* tetragonal Ca4ZnO5 (space group I4, no. 79), +1.8% shear deformation between [001] and [110]: rigid-ion Morse (force field) lowest optical phonon at the zone centre (negative if imaginary) 107.9 cm⁻¹
* SrLaPt2Zn2 (space group P-3m1): GGA-PBEsol calculated band gap 0.0 eV
* GaB2As2Sb (space group P3m1): r²SCAN+rVV10 volume 18 Å³ per atom
* rhombohedral CaZn3O4 (space group R-3m, no. 166): MACE-MPA-0+D3(BJ) (machine-learned potential) volume 11 Å³ per atom